Calculated properties

At the r2SCAN+U level, orthorhombic CrO2 [#60] shows a total magnetic moment per atom of 0.67 Bohr magnetons per atom. Measurements on CrO2 (rutile, P42/mnm) find a saturation moment per atom of 0.67 μB (magnetization).
At the r2SCAN+U level, α-quartz GeO2 [#152] shows a total magnetic moment per atom of 0.00 Bohr magnetons per atom.
According to r2SCAN meta-GGA, NiP2 [Pnma] has a total magnetic moment per atom of 0.00 Bohr magnetons per atom.
At the HSEsol level, BaZn2P2 [I4/mmm] shows a total magnetic moment per atom of 0.00 Bohr magnetons per atom.
At the HSEsol level, tetragonal NaAgCl4 [#140] shows a total magnetic moment per atom of 0.00 Bohr magnetons per atom.
According to GGA-PBE, cubic Ba3MgTe4 [#217] has a total magnetic moment per atom of 0.00 Bohr magnetons per atom.
At the r2SCAN meta-GGA level, orthorhombic BaTa2Se4 [#35] shows a total magnetic moment per atom of 0.00 Bohr magnetons per atom.
At the HSEsol level, tetragonal ordered ZnSe0.5S0.5 [#122] shows a total magnetic moment per atom of 0.00 Bohr magnetons per atom.
According to r2SCAN meta-GGA, trigonal Li2Cr2O7 [#162] has a total magnetic moment per atom of 0.00 Bohr magnetons per atom.
At the r2SCAN meta-GGA level, triclinic AgZrF6 [#2] shows a total magnetic moment per atom of 0.00 Bohr magnetons per atom.
At the r2SCAN meta-GGA level, TlMgF3 [Pm-3m] shows a total magnetic moment per atom of 0.00 Bohr magnetons per atom.
According to r2SCAN meta-GGA, monoclinic Cs2(OH)2·H2O [#5] has a total magnetic moment per atom of 0.00 Bohr magnetons per atom.
At the r2SCAN+rVV10 level, monoclinic RbOH [#11] shows a total magnetic moment per atom of 0.00 Bohr magnetons per atom.
According to r2SCAN meta-GGA, LiTi2Pt3As3 [Cm] has a total magnetic moment per atom of 0.00 Bohr magnetons per atom.
At the r2SCAN+rVV10 level, triclinic Cu5O2(SeO3)2Cl2 [#2] shows a total magnetic moment per atom of 0.00 Bohr magnetons per atom.
At the r2SCAN+U level, tetragonal Ag3Ni2F7 [#139] shows a total magnetic moment per atom of 0.00 Bohr magnetons per atom.
According to r2SCAN+U+rVV10, FeNbCl6 [P-1] (remark: the magnetic order is undecided) has a total magnetic moment per atom of 0.38 Bohr magnetons per atom.
At the GGA-PBE level, orthorhombic USbO5 [#51] shows a total magnetic moment per atom of 0.00 Bohr magnetons per atom.
At the HSE06 hybrid DFT level, Cs2CuP [Cmcm] shows a total magnetic moment per atom of 0.00 Bohr magnetons per atom.
According to GGA-PBEsol, hexagonal LaI3 [#176] has a total magnetic moment per atom of 0.00 Bohr magnetons per atom.
According to r2SCAN meta-GGA, double perovskite La2NiIrO6 has a total magnetic moment per atom of 0.30 Bohr magnetons per atom.
According to r2SCAN meta-GGA, MgCoNi5Ge [Immm] has a total magnetic moment per atom of 0.37 Bohr magnetons per atom.
At the r2SCAN meta-GGA level, tetragonal LaFeN2 [#122] (remark: the magnetic order is undecided) shows a total magnetic moment per atom of 0.00 Bohr magnetons per atom.
At the r2SCAN+U level, monoclinic LiCoF4 [#9] shows a total magnetic moment per atom of 0.00 Bohr magnetons per atom.
At the r2SCAN meta-GGA level, Na3Hg2 [P42/mnm] shows a total magnetic moment per atom of 0.00 Bohr magnetons per atom.
At the GGA-PBE level, rhombohedral Gd2Co6Ni9Rh2 [#166] shows a total magnetic moment per atom of 0.05 Bohr magnetons per atom.
At the r2SCAN+U level, tetragonal Cs2CaMnF6 [#123] shows a total magnetic moment per atom of 0.00 Bohr magnetons per atom.
At the r2SCAN+U level, orthorhombic Cs2V2HBr5 [#40] shows a total magnetic moment per atom of 0.00 Bohr magnetons per atom.
According to GGA-PBE, cubic MgMoO4 [#216] has a total magnetic moment per atom of 0.00 Bohr magnetons per atom.
At the r2SCAN+rVV10 level, monoclinic LuAgTe2 [#10] shows a total magnetic moment per atom of 0.00 Bohr magnetons per atom.
At the GGA-PBE level, RbBaNbO4 [P-3m1] shows a total magnetic moment per atom of 0.00 Bohr magnetons per atom.
According to r2SCAN+U+rVV10, RbMnFeCl6 [F-43m] has a total magnetic moment per atom of 0.00 Bohr magnetons per atom.